[r²SCAN] BaSnGe (Pnma), temperature: 300: κL along c at 300 K (r2SCAN-BTE) = 0.67 W/(m K)
[r²SCAN] Dy3O4F (R-3m, rhombohedral), temperature: 300: κL along c at 300 K (r2SCAN-BTE) = 2.77 W/(m K)